DFT results

SmIr2Ge2 (space group I4/mmm) was studied in HSE06, where its magnetic moment equals 1.19 μB per atom.